First-principles data

Calculations on rhombohedral SnTe (tin monotelluride) (space group R-3m) with optB88-vdW yield a frequency of the lowest Γ-point optical mode (negative values denote imaginary frequencies) of 38.27 cm⁻¹.